{"formula": "InSbSe", "sg": "Pnma", "xc": "hybrid DFT (HSE06)", "calculated band gap [eV]": 1.47}
{"formula": "Lu5 O12 Tm3", "sg": "#148", "xc": "hybrid DFT (HSE06)", "remark": "4f levels left out", "calculated band gap [eV]": 5.40}
{"formula": "K1 Nb1 Se2", "sg": "#194", "xc": "hybrid DFT (HSE06)", "calculated band gap [eV]": 1.23}
{"formula": "As1 Cd2 P1", "sg": "#19", "xc": "DFT (r2SCAN)", "calculated band gap [eV]": 0.60}
{"formula": "Ac1 Sb1", "sg": "#225", "xc": "hybrid DFT (HSE06)", "remark": "without spin-orbit coupling", "calculated band gap [eV]": 0.10}
{"formula": "Li1 Rh1 Si1 Ti1", "sg": "#216", "xc": "hybrid DFT (HSE06)", "calculated band gap [eV]": 1.82}
{"formula": "Al9O12(NO2)F2", "sg": "P-1", "xc": "r2SCAN+rVV10", "calculated band gap [eV]": 3.07}
{"formula": "Nb1 O4 Tb1", "sg": "#141", "xc": "hybrid DFT (HSE06)", "remark": "4f levels left out", "calculated band gap [eV]": 5.70}
{"formula": "CaBi2Te4", "sg": "R-3m", "xc": "r2SCANh", "calculated band gap [eV]": 1.65}
{"formula": "Bi10Ti12O39", "sg": "P3", "xc": "r2SCANh", "calculated band gap [eV]": 1.90}
{"formula": "Mo2 O7 Sr1", "sg": "#15", "xc": "DD-r2SCANH with spin-orbit coupling", "calculated band gap [eV]": 8.58}
{"formula": "Cd1 Rb1 Te3 Tl1", "sg": "#9", "xc": "hybrid DFT (HSE06)", "calculated band gap [eV]": 1.35}